DFT results

When one impact of a neutral 35 eV Ar atom on (100)-oriented Si slab with a 2×1 reconstruction and every dimer atom singly terminated by F (incident along the normal, on a line that passes 1.31 Å from Si 2.5 Å below the top and 0.63 Å from Si 3.9 Å below the top, slab at 0 K, at the moment of the greatest force on the projectile) is calculated with r2SCAN+rVV10 on r2SCAN geometries (remark: not checked against measurements; one trajectory, not a mean), the potential energy (relative to the slab at rest and the projectile far away) is 18.11 eV.
We ran a collision-limit estimate on r2SCAN-D4//PBE0-D3(BJ) on the gas-phase reaction [Sn(OMe)2]2 → 2 Sn(OMe)2 (remark: not checked against measurements) and found that its log10 of an upper bound on the high-pressure rate constant in s⁻¹ (200 °C) is 1.5, its log10 of an upper bound on the high-pressure rate constant in s⁻¹ (300 °C) is 4.6 and its log10 of an upper bound on the high-pressure rate constant in s⁻¹ (400 °C) is 6.8.
When a pair made of antisite Zn on the Ga sublattice and antisite Zn on the Ga sublattice in indium gallium zinc oxide (P2/m) (Ga and Zn ordered in rows, charge -1, spin 1/2, about Cs symmetry, nucleus: Zn with 4 O at 1.94 to 2.00 Å, 2.46 Å from the atom with the most spin) is calculated with DD-PBE0 on HSE06 geometries (remark: the isotropic part lacks core polarization), the isotropic ⁶⁷Zn hyperfine coupling a is -24.1 MHz and the axial ⁶⁷Zn hyperfine coupling b (A∥ = a + 2b) is 2.95 MHz.
We ran PBEsol ΔSCF on r2SCAN+rVV10 geometries on an O atom (bonded to 2 H, and to Si of the surface; donating an H bond to O) of intact adsorbed H2O on dried non-crystalline SiO₂ with strained, surface-exposed Si and free OH at an areal density of 1.4 nm⁻² (0.69 nm⁻² coverage) (remark: its lab check passed, but had no case like this; one small patch, and a learned potential made the glass; the surface is metastable, as it has a lower form; at best metastable, as a reacted form is lower) and found that its core-level O 1s binding energy (from the vacuum level of the adsorbate-free surface, calibrated to one measured line) is 541.53 eV and its core-level O 1s binding-energy shift (relative to the substrate's own line) is 3.36 eV.
We ran transition-state theory on rev-vdW-DF2//r2SCAN+rVV10 on the reaction HfCp2Me2 → Hf(C5H5)2Me* + Me* (HfCp2Me2 = bis(cyclopentadienyl)dimethylhafnium) at a full inhibitor layer of butanal (bound by butanal → C4H7O* + ½ H2; 4.0 per nm²), less one molecule per cell, on bare W(110) (1.48 nm² cell, gas at 10 Pa) (remark: not checked against measurements; a higher saddle may lie on the way; from a constrained structure, not a true saddle; other bonds change too; the inhibitors move aside, over an unknown barrier; the top may be a constrained point on the way into the layer; with estimated vibrations) and found that its Arrhenius activation energy of the reaction from the adsorbed state (250 °C) is 0.50 eV, its log10 of the rate constant of the reaction from the adsorbed state in s⁻¹ (250 °C) is 7.3, its log10 of the reverse rate constant in s⁻¹ (250 °C) is -0.8 and its log10 of the reaction probability per collision (250 °C) is -4.3.
We ran HISS on a Si monovacancy in sinoite (disilicon dinitride oxide) (M_tot = 1 μ_B at q = -1, M_tot = 0 μ_B at q = -2, metastable state at q = -2) (remark: one charge is never the lowest (negative U); such values missed their lab check) and found that its relaxation energy (charge -1, from the geometry of charge -2) is 1.19 eV, its Huang Rhys factor (charge -1, from the geometry of charge -2) is 16, its effective phonon energy (charge -1, along the -1/-2 configuration coordinate) is 68 meV, its relaxation energy (charge -2, from the geometry of charge -1) is 1.24 eV, its Huang Rhys factor (charge -2, from the geometry of charge -1) is 15 and its effective phonon energy (charge -2, along the -1/-2 configuration coordinate) is 74 meV.
When the gas-phase dissociative electron attachment e⁻ + Si(CF3)2 → Si(CF3) + CF3⁻ is calculated with r2SCAN-D4//ωB97X-D3(BJ) (remark: not checked against measurements), the thermochemical threshold energy at 0 K is 1.23 eV.
When IrSnZr (P6̄2c) (cell and coordinates from the r²SCAN meta-GGA) is calculated with LAK + Boltzmann transport with a constant relaxation time (remark: the same calculation in r2SCAN missed its lab check on Hall coefficients for a constant mean free path; so anisotropic that a polycrystal's value can lie far from the mean), the ordinary weak-field Hall coefficient at 295 K (negative if electron-like) (field along a) is 0.303 ×10⁻¹⁰ m³/C, the ordinary weak-field Hall coefficient at 295 K (negative if electron-like) (field along c) is -6.91 ×10⁻¹⁰ m³/C and the ordinary weak-field Hall coefficient at 295 K (negative if electron-like) (averaged over directions) is -2.10 ×10⁻¹⁰ m³/C.
When substitutional Zr (Zr_Al) in the off-centre configuration in copper dialuminide (I4/mcm) is calculated with DFT-r2SCAN (remark: a host atom left its site as it relaxed), the relaxation volume (192-site supercell) is 8.1 Å³, the distance from the defect atom to the nearest Al atom is 2.79 Å and the displacement of the Zr defect atom from the center of its site is 0.69 Å.
We ran r2SCAN+rVV10 on a loss peak (mostly the Si-H stretch of SiH bonded to three C) in the infrared difference spectrum (after less before, reacting groups only, field normal to the surface, 20 cm-1 line width) of the step Cl* + H* → HCl(g) (at two neighbouring top atoms (Si-Cl and Si-H)) on otherwise hydrogen-covered (0001) face of 4H-SiC (1.0 nm² supercell) (remark: the product may have lower forms) and found that its harmonic wavenumber is 2193 cm-1.
When substitutional Ta on the Al site at the Σ5 (210)[001] symmetric tilt grain boundary in L1₂-ordered Al₃Sc (Al substitutional site, 2.9 Å off the boundary plane, 1 solute/1.12 nm²) is calculated with DFT-r2SCAN (remark: not checked against measurements), the segregation energy from a substitutional site in bulk Al3Sc (negative if bound) is -0.58 eV.
We ran scalar-relativistic LDA on an isolated Si⁰–Ar⁰ atom pair (pair energy minus the sum of the isolated-atom energies, lowest state found) (remark: not checked against measurements) and found that its interaction energy (1.6 Å apart) is 5.898 eV, its interaction energy (1.8 Å apart) is 2.396 eV, its interaction energy (2 Å apart) is 0.855 eV, its interaction energy (2.2 Å apart) is 0.172 eV, its interaction energy (2.4 Å apart) is -0.113 eV and its interaction energy (2.6 Å apart) is -0.208 eV.
When the reaction Me-amd* → CH3CNCH3* + CH3N* on Ni/Si-terminated NiSi(111) (Me-amd: N,N'-dimethylacetamidinate) is calculated with harmonic transition-state theory on rev-vdW-DF2 (remark: this method missed its lab check on barriers), the log10 of the forward rate constant in s⁻¹ (200 °C) is 8.3, the log10 of the forward rate constant in s⁻¹ (300 °C) is 9.1, the log10 of the forward rate constant in s⁻¹ (400 °C) is 9.7 and the log10 of the backward rate constant in s⁻¹ (300 °C, per site at unit coverages) is 3.7.
When surface decomposition of CNH₂* to CNH* + H* on the Si termination of Mo₃Si(110) is calculated with harmonic transition-state theory on optB88-vdW//rev-vdW-DF2 (remark: the same calculation in rev-vdW-DF2 missed its lab check on barriers), the log10 of the forward rate constant in s⁻¹ (200 °C) is 3.4, the log10 of the forward rate constant in s⁻¹ (300 °C) is 5.2, the log10 of the forward rate constant in s⁻¹ (400 °C) is 6.4 and the log10 of the backward rate constant in s⁻¹ (300 °C, per site at unit coverages) is 5.8.
We ran DFT-r2SCAN on an O atom (bonded to 3 In; 3.90 Å from the defect) at interstitial H (charge -1; as H on metal; nearest metals In at 1.8 Å, Ga at 1.8 Å, Zn at 2.8 Å, Ga at 3.0 Å and In at 3.1 Å) in amorphous In-Ga-Zn-O (In:Ga:Zn = 2:3:1) (remark: not checked against measurements; a learned potential made the glass; usually not the lowest form at this charge; without the cell's charged background, about 0.2 eV higher per unit of positive charge; with the core hole its sign may differ) and found that its initial-state O 1s binding-energy shift (relative to its element's mean in the defect-free film) is -0.46 eV and its initial-state O 1s binding-energy shift (relative to the same atom without the defect) is -0.02 eV.
We ran DFT-PBEsol on a single Au adatom on bare monoclinic HfO2(-111) (unreacted with the surface) (remark: the same calculation in r2SCAN+rVV10 missed its lab check) and found that its binding energy against the free atom (positive if bound) is 1.25 eV.
When CaLiSn (P6̄m2) (cell and coordinates from the r²SCAN meta-GGA) is calculated with r2SCAN+SOC, the product ρλ of resistivity and mean free path (constant mean free path, along a) is 32.0 ×10⁻¹⁶ Ω m², the product ρλ of resistivity and mean free path (constant mean free path, along c) is 53.4 ×10⁻¹⁶ Ω m² and the product ρλ of resistivity and mean free path (constant mean free path, from the conductivity's mean over directions) is 36.9 ×10⁻¹⁶ Ω m².
When a substitutional Mn impurity at the Zr site in monoclinic zirconium(IV) oxide is calculated with DD-RSH-CAM, the distance from the Mn atom to its nearest neighbour, O (charge -1) is 1.88 Å, the displacement of the Mn atom from the lattice site (charge -1) is 0.29 Å, the distance from the Mn atom to its nearest neighbour, O (charge -2) is 2.10 Å and the displacement of the Mn atom from the lattice site (charge -2) is 0.08 Å.
We ran r2SCAN ΔSCF on HSE06 geometries on the mean line of the regular Ga atoms inside the GaAs in a stack of HfO₂ on GaAs(001) with Ga termination (remark: one small model of the interface) and found that its difference of the Ga 2p binding energy from that of gaseous GaCl3 (the solid's counted from the valence band maximum of GaAs, and the gas's from the vacuum level) is -9.38 eV.
When the fourth transition state in the aqueous cleavage of the Si-O bond of SiF3-OSi(NH2)3 (a cluster model of silicon oxynitride) by water (3 further explicit waters, in pure water, associative path; at this point: Si-O breaks) is calculated with ωB97M-V/SMD//B3LYP-D4, the Si-O Wiberg bond order (bond to the leaving group) is 0.16, the intrinsic atomic orbital charge on the central Si is 2.07 e and the intrinsic atomic orbital charge on the leaving O is -0.89 e.
When bcc Mo Σ3 (111)[11̄0] symmetric tilt grain boundary containing In solute (one impurity atom per 0.69 nm²) is calculated with DFT-r2SCAN (remark: only its sign was checked against measurements), the Rice-Wang change in the work of separation per solute atom (negative if embrittling) (solute at its most stable site on either fracture surface) is -1.17 eV and the change in the work of separation per area (solute at its most stable site on either fracture surface) is -0.27 J/m².
When fluorine incorporated in place of oxygen in an amorphous oxide of In, Ga and Zn in the atomic ratio 2:1:1 (O site with d(O–Ga) = 1.87 Å and d(O–In) = 2.05, 2.14 Å in the defect-free cell, ε_F at CBM, μ = ½E(F₂) and ½E(O₂)) is calculated with HSE06 (relaxed in HSE06) (remark: a learned potential made the glass; not checked against measurements; one site in one model; includes a lasting rearrangement of the glass), the formation energy (charge -1) is 0.40 eV.
When the gas-phase ion-pair formation e⁻ + GaCl(OiPr) → GaCl⁻ + OiPr⁺ (rearranged) + e⁻ is calculated with r2SCAN-D4//ωB97X-D3(BJ) (remark: not checked against measurements), the thermochemical threshold energy at 0 K is 6.98 eV.
When the reaction SiCl2CH3* → SiClCH3* + Cl* on Co(0001) is calculated with harmonic transition-state theory on RPBE//rev-vdW-DF2, the log10 of the forward rate constant in s⁻¹ (200 °C) is 11.5, the log10 of the forward rate constant in s⁻¹ (300 °C) is 11.6, the log10 of the forward rate constant in s⁻¹ (400 °C) is 11.7 and the log10 of the backward rate constant in s⁻¹ (300 °C, per site at unit coverages) is 7.8.
When an O atom (bonded to 1 Si at 1.59 Å and 1 In at 2.00 Å with an angle of 144°; 2.6 Å from the defect's centre; 1.1 Å into the amorphous SiO2 from the interface) at an O vacancy (charge +2; 1.3 Å into the amorphous InGaZnO4 from the interface) in a stack of SiO₂ on InGaZnO₄ (both amorphous) is calculated with HSE06 ΔSCF (remark: atoms' shifts narrowly missed their lab check; one small model of the interface; includes a wider rearrangement of the stack; atoms move off their sites; not converged with the cell's size), the core-level O 1s binding-energy shift (relative to the same atom without the defect) is 0.94 eV.
When SiH(NMe2)3 adsorbed on a free monolayer of h-BN (coverage 0.74 per nm², intact) is calculated with ωB97M-V//r2SCAN+rVV10 (remark: not checked against measurements), the adsorption energy (negative if bound) is -0.66 eV.
We ran B2GP-PLYP-D3(BJ)//ωB97X-D3(BJ) on the gas-phase ion-pair formation e⁻ + LaCl3(OMe2) → LaCl2(OMe2)⁺ + Cl⁻ + e⁻ (remark: not checked against measurements) and found that its thermochemical threshold energy at 0 K is 7.12 eV.
When a freestanding 1.78 nm thick membrane with (111) surface orientation, made of iridium (Fm3̄m) (8 ML thick) is calculated with DFT-r2SCAN (remark: not checked against measurements), the excess energy over the bulk crystal (0 K) is 0.250 eV/atom and the excess energy per nominal surface area (0 K) is 2.50 J/m².
When 7.6×10²⁰ cm⁻³ P-doped SiC (polytype 3C, F-43m, Si-site dopant fraction 1.56%) (periodic dopants in charge state q = 0, undoped lattice parameters from r2SCAN) is calculated with DFT-r2SCAN (remark: the same calculation in HSE06 missed its lab check), the change from spin-orbit coupling in the optical effective mass (undoped host with as many electrons in rigid bands) is 0.0 %.
We ran PBEsol + dilute-defect thermodynamics on a Ca monovacancy in Al₄Ca (I4/mmm) (remark: not checked against measurements) and found that its effective formation energy at low temperature (stoichiometric crystal) is 0.52 eV.
When AlB2-type tantalum diboride (P6/mmm) (cell and coordinates from the r²SCAN meta-GGA) is calculated with HSE06 + Boltzmann transport with a constant mean free path (remark: not checked against measurements), the transverse orbital magnetoresistance Δρ/ρ (averaged over three axes, with field times mean free path at 100 T nm) is 1.2 %, the transverse orbital magnetoresistance Δρ/ρ (averaged over three axes, with field times mean free path at 1000 T nm) is 25 %, the longitudinal orbital magnetoresistance Δρ/ρ (averaged over three axes, with field times mean free path at 100 T nm) is 0.48 % and the longitudinal orbital magnetoresistance Δρ/ρ (averaged over three axes, with field times mean free path at 1000 T nm) is 13 %.
We ran rev-vdW-DF2 on the reaction CH2C(O)CHC(O)O* → CH2C(CH)O* + CO2* on Cu(111) and found that its C-C distance in the transition state (breaking bond) is 2.22 Å, its magnitude of the transition state's imaginary frequency (rigid slab) is 276 cm-1, its net Bader charge on the adsorbate in the transition state is -1.25 e and its zero-point correction to the forward barrier is -0.08 eV.